First-principles data

Q: What does PBEsol give for RuCoCu (P-3m1)?
A: The formation energy is 0.2 eV per atom.